DFT results

When monoclinic KAu2SbP2 in No. 15 (temperature: 300) is calculated with Boltzmann equation in PET-MAD, on a structure that the potential relaxed and DFT didn't, the share of the lattice thermal conductivity that is tunnelling between modes at 300 K by the Boltzmann equation in a learned potential is 11 %, the share of the heat-carrying phonons' scattering that is by four-phonon collisions at 300 K by the Boltzmann equation in a learned potential is 20 % and the free path beyond which half of the heat is carried at 300 K by the Boltzmann equation in a learned potential is 7.4 nm.
When CaLa2ZrO6 in R3 (temperature: 300) is calculated with Boltzmann equation in PET-MAD, on a structure that the potential relaxed and DFT didn't, the share of the lattice thermal conductivity that is tunnelling between modes at 300 K by the Boltzmann equation in a learned potential is 8 %, the share of the heat-carrying phonons' scattering that is by four-phonon collisions at 300 K by the Boltzmann equation in a learned potential is 4 % and the free path beyond which half of the heat is carried at 300 K by the Boltzmann equation in a learned potential is 65.2 nm.
We ran Boltzmann equation in PET-MAD, on a structure that the potential relaxed and DFT didn't on β-SeO2 (temperature: 300) and found that its share of the lattice thermal conductivity that is tunnelling between modes at 300 K by the Boltzmann equation in a learned potential is 14 %, its share of the heat-carrying phonons' scattering that is by four-phonon collisions at 300 K by the Boltzmann equation in a learned potential is 18 % and its free path beyond which half of the heat is carried at 300 K by the Boltzmann equation in a learned potential is 2.6 nm.